Simulation summary

Zr$_{2}$SSe$_{2}$Te in Cm | r²SCAN+D3(BJ) | shortest Zr–neighbor distance in the first coordination shell: 2.563 Å | longest Zr bond length in the first coordination shell: 2.904 Å
ZrSn2S2Se4 in C2/m | r²SCAN+D3(BJ) | shortest Zr–neighbor distance in the first coordination shell: 2.690 Å | longest Zr bond length in the first coordination shell: 2.738 Å
ZrS3 in P21/m | HSE06+D3 | shortest Zr–neighbor distance in the first coordination shell: 2.596 Å | longest Zr bond length in the first coordination shell: 2.715 Å
HfZrV$_{10}$ in C2/m | r2SCAN | shortest Zr–neighbor distance in the first coordination shell: 2.726 Å | longest Zr bond length in the first coordination shell: 3.123 Å